First-principles data

[r2SCAN+rVV10] CuEuRb2Cl6 in I4/mmm: enthalpy of formation = -2.0 eV atom⁻¹